First-principles data

Within r²SCAN, tetragonal CeRuAsO (P4/nmm) is found to have a log moment slope with log volume of 1.90 and a hydrostatic bulk modulus of 85.6 GPa.
Within r²SCAN, orthorhombic VW₂MnB₄ (Pmm2) is found to have a log moment slope with log volume of 1.60 and a hydrostatic bulk modulus of 300 GPa.